Computed values

reaction SeOF<sub>3</sub>(g) + e⁻ → SeOF<sub>2</sub>⁻(g) + F(g)
functional: ωB97M-V//ωB97X-D3(BJ)
remark: not checked against measurements
thermochemical threshold E<sub>th</sub>(0 K): -1.16 eV

the gas-phase dissociative ionization e⁻ + Sn(CH2tBu)Cl3 → Sn(CH2tBu)Cl2⁺ + Cl + 2 e⁻
functional: ωB97M-V//ωB97X-D3(BJ)
remark: not checked against measurements
thermochemical threshold E<sub>th</sub>(0 K): 11.12 eV

gas-phase dissociative ionization e⁻ + SnF4(OMe2) → SnF3(OMe2) + F⁺ + 2 e⁻
functional: PBE0-D3(BJ)//ωB97X-D3(BJ)
remark: not checked against measurements
thermochemical threshold E<sub>th</sub>(0 K): 22.01 eV

gas-phase dissociative electron attachment e⁻ + MgCl(OSiMe3) → Mg(OSiMe3) + Cl⁻
functional: B2GP-PLYP-D3(BJ)//ωB97X-D3(BJ)
remark: not checked against measurements
thermochemical threshold E<sub>th</sub>(0 K): 1.19 eV